First-principles data

PET-OMAD, anharmonic (SCPH), on a structure that the potential relaxed and DFT didn't predicts that Ag2Mg5Cd3Br18 (space group P321) (temperature: 300) has an anharmonicity measure σ^A at room temperature without zero-point motion (SCPH, machine-learned potential) of 0.36. PET-OMAD, anharmonic (SCPH), on a structure that the potential relaxed and DFT didn't gives AlSi2As (space group R3m) (temperature: 300) an anharmonicity measure σ^A at room temperature without zero-point motion (SCPH, machine-learned potential) of 0.17.